Calculated properties

compound	symmetry	case	theory	remark	result	lab value
AgMgPdPt	Pmmm, No. 47	neutral missing Pt atom (V_Pt), 32-atom cell, from the pure elements	r2SCAN-L	doubtful: it includes the strain energy of another functional's geometry	formation energy E_f 1.33 eV	-
rock-salt NY	-	Br-for-N substitution (Br_N), 1 in 16	hybrid DFT (HSE06)	-	calculated width of the largest electronic gap close to EF 0.971 eV; calculated occupied-unoccupied gap 0.000 eV	undoped NY (Fm-3m): band gap = 1.5 eV
CNTa4	C2/m, No. 12	-	DFT-PBEsol	-	V/N 13.4 Å³/atom	-
La3Zn2	I4/mmm, No. 139	(101) slab, 3.7 Å film	HISS	-	E_vac − EF 2.77 eV	-